Computed values

[optB88-vdW//rev-vdW-DF2] CH3CHCH2* dissociation to CH3CHCH* + H* at the (0001) surface of ruthenium (remark: not checked against measurements): ΔE of reaction with adsorbates at infinite separation = -0.31 eV
[rev-vdW-DF2] breakdown of CHCHCC already adsorbed on molybdenum (111) into C2H2* and C2* (remark: not checked against measurements): ΔE of reaction with adsorbates at infinite separation = -0.66 eV